A B atom (in BCl2; bonded to 2 Cl, and to N and Ti of the surface) of the adsorbed product of the step BCl3 → BCl2* + Cl* on bare TiN(100) (coverage 0.86 per nm²) was studied in RPBE ΔSCF on r2SCAN+rVV10 geometries (remark: its lab check passed, but had no case like this; the product may have lower forms), where its core-level B 1s binding energy (from the Fermi level, calibrated to one measured line) equals 190.71 eV.